{"formula": "GaZn2Sc3", "sg": "P4/mmm", "xc": "DFT (r2SCAN)", "electrons per atom (filled shells, Sc 3d)": 2.1, "band centre from the Fermi level (filled shells, Sc 3d) [eV]": -1.66, "electrons per atom (filled shells, Zn 3d)": 9.9, "band centre from the Fermi level (filled shells, Zn 3d) [eV]": -7.28, "electrons per atom (filled shells, Ga 4s)": 1.3, "band centre from the Fermi level (filled shells, Ga 4s) [eV]": -6.60}
{"formula": "Ta2B", "sg": "I4/mcm", "xc": "DFT (r2SCAN)", "electrons per atom (filled shells, Ta 5d)": 3.9, "band centre from the Fermi level (filled shells, Ta 5d) [eV]": -2.65, "electrons per atom (filled shells, B 2p)": 2.6, "band centre from the Fermi level (filled shells, B 2p) [eV]": -3.46}
{"formula": "KBiBeF6", "sg": "P21/m", "xc": "DFT (r2SCAN)", "electrons per atom (filled shells, K 3p)": 6.0, "band centre from the valence band top (filled shells, K 3p) [eV]": -10.35, "electrons per atom (filled shells, Bi 6s)": 1.9, "band centre from the valence band top (filled shells, Bi 6s) [eV]": -6.75, "electrons per atom (filled shells, Bi 6p)": 0.9, "band centre from the valence band top (filled shells, Bi 6p) [eV]": -4.03}
{"formula": "C12H32Br2NiO4S6", "sg": "P-1", "xc": "r2SCAN+rVV10", "electrons per atom (filled shells, Ni 3d)": 8.5, "band centre from the valence band top (filled shells, Ni 3d) [eV]": -2.33, "electrons per atom (filled shells, H 1s)": 0.6, "band centre from the valence band top (filled shells, H 1s) [eV]": -6.35, "electrons per atom (filled shells, C 2p)": 3.0, "band centre from the valence band top (filled shells, C 2p) [eV]": -5.93}
{"formula": "Ba2OS", "sg": "Pmn21", "xc": "r2SCAN+rVV10", "electrons per atom (filled shells, Ba 5p)": 6.0, "band centre from the valence band top (filled shells, Ba 5p) [eV]": -11.43, "electrons per atom (filled shells, O 2p)": 5.4, "band centre from the valence band top (filled shells, O 2p) [eV]": -1.04, "electrons per atom (filled shells, S 3p)": 5.4, "band centre from the valence band top (filled shells, S 3p) [eV]": -0.88}
{"formula": "SrSbTeO6", "sg": "P-31c", "xc": "DFT (r2SCAN)", "electrons per atom (filled shells, Sb 5s)": 0.7, "band centre from the valence band top (filled shells, Sb 5s) [eV]": -10.05, "electrons per atom (filled shells, Sb 5p)": 1.0, "band centre from the valence band top (filled shells, Sb 5p) [eV]": -6.81, "electrons per atom (filled shells, Te 5s)": 1.3, "band centre from the valence band top (filled shells, Te 5s) [eV]": -10.11}
{"formula": "La2CuPtO6", "sg": "P21/c", "xc": "r2SCAN+U", "electrons per atom (filled shells, La 5d)": 1.1, "band centre from the valence band top (filled shells, La 5d) [eV]": -3.43, "electrons per atom (filled shells, La 4f)": 0.2, "band centre from the valence band top (filled shells, La 4f) [eV]": -2.34, "electrons per atom (filled shells, Cu 3d)": 9.2, "band centre from the valence band top (filled shells, Cu 3d) [eV]": -3.97}
{"formula": "C10H15Cl2N3Zn", "sg": "P-1", "xc": "r2SCAN+rVV10", "electrons per atom (filled shells, C 2p)": 2.8, "band centre from the valence band top (filled shells, C 2p) [eV]": -5.24, "electrons per atom (filled shells, Cl 3p)": 5.7, "band centre from the valence band top (filled shells, Cl 3p) [eV]": -1.26}
{"formula": "ZrCu2TeSeS", "sg": "C2/m", "xc": "DFT (r2SCAN)", "electrons per atom (filled shells, Cu 3d)": 9.7, "band centre from the valence band top (filled shells, Cu 3d) [eV]": -2.95, "electrons per atom (filled shells, Zr 4d)": 2.9, "electrons per atom (filled shells, Te 5s)": 1.8, "band centre from the valence band top (filled shells, Te 5s) [eV]": -12.10, "electrons per atom (filled shells, Te 5p)": 4.6}
{"formula": "Ag2Cr3TaS8", "sg": "P1", "xc": "DFT (r2SCAN)", "electrons per atom (filled shells, Ag 4d)": 9.8, "band centre from the valence band top (filled shells, Ag 4d) [eV]": -3.42, "electrons per atom (filled shells, Cr 3d)": 4.7, "band centre from the valence band top (filled shells, Cr 3d) [eV]": -2.22, "electrons per atom (filled shells, Ta 5d)": 3.5, "electrons per atom (filled shells, S 3p)": 4.6}
{"formula": "BiIn3Pd12", "sg": "P4/mmm", "xc": "DFT (r2SCAN)", "electrons per atom (filled shells, Bi 6s)": 1.7, "band centre from the Fermi level (filled shells, Bi 6s) [eV]": -11.15, "electrons per atom (filled shells, Bi 6p)": 2.9, "band centre from the Fermi level (filled shells, Bi 6p) [eV]": -4.56}
{"formula": "Sn4Au2Rh", "sg": "C2/m", "xc": "DFT (r2SCAN)", "electrons per atom (filled shells, Rh 4d)": 8.5, "band centre from the Fermi level (filled shells, Rh 4d) [eV]": -2.60, "electrons per atom (filled shells, Au 5d)": 9.6, "band centre from the Fermi level (filled shells, Au 5d) [eV]": -5.12, "electrons per atom (filled shells, Sn 5s)": 1.6, "band centre from the Fermi level (filled shells, Sn 5s) [eV]": -7.19}